Computed values

Compound, Symmetry, Case, Theory, Result
tetragonal Cs2PbCrCl6, I4/m, "substitutional silver impurity at the lead site (AgPb), 1 out of 4", DFT (PBEsol), DOS within ~0.4 eV of E_F 0.183 states/eV per atom; spin polarization near the Fermi level 100 %; net spin magnetic moment per cell 15 Bohr magnetons; largest single-site spin moment (m_max) 3.326 Bohr magnetons
Hf4CoP, P4/mcc, -, SOGGA, DOS within ~0.4 eV of E_F 0.896 states/eV per atom